At the PBEsol level, neutral Pt on the Ge site (9-fold site) in Ca2PtGe2 (C2/m) (vs. pure elements, 30 atoms/cell) shows a formation energy E_f of 0.15 eV. According to r2SCAN, the (001) face of FePt3Ga (C2/c) (6.6-Å-thick slab) has a work function of 4.98 eV. At the HSE06 level, a neutral Ca vacancy in Ca2ScRh7P3 (I-4m2) (26-atom cell, from the pure elements) (remark: doubtful: it includes the strain energy of another functional's geometry) shows a formation energy E_f of 4.06 eV. At the SevenNet-0 (machine-learned potential) level, Na2InGaS4 (I-4) (remark: doubtful: it relaxed to a cell whose proportions differ from the given one's by over 8%) shows a formation energy of -0.91 eV/atom. According to r2SCAN+rVV10, Cd2Sn4Zn2O7N (P1) (close pair) (remark: doubtful: the reference from which the result counts may be unsound) has a binding energy E_b of the defect pair (negative for attraction) of 0.238 eV. At the HSE06 level, a neutral vacant Si site in Ta4AlSi (P4/mcc) (24-atom supercell) shows a density of states within about 0.4 eV of the Fermi energy of 0.463 states/eV per atom. According to MS-PBEl, AgSO4 (I-4) (remark: doubtful: it includes the strain energy of another functional's geometry) has a formation energy of -0.81 eV/atom. According to HSE06, a neutral vacant Pd site in Zr4PdAg (P4/mmm) (24-atom supercell) has a density of states within about 0.4 eV of the Fermi energy of 0.532 states/eV per atom.